{"compound": "TiZrSr2O6", "space_group": "I4/m, no. 87", "system": "(100) face, thickness t = 11.1 Å", "method": "HSE06+D3(BJ)", "computed band gap [eV]": 4.68}
{"compound": "SnSiC2", "space_group": "P3m1", "system": "neutral C vacancy (site 1 of 6), 36-atom cell", "method": "DFT-PBEsol", "mean outward NN displacement Δr around the defect [Å]": 0.015, "largest displacement of a host atom [Å]": 0.417}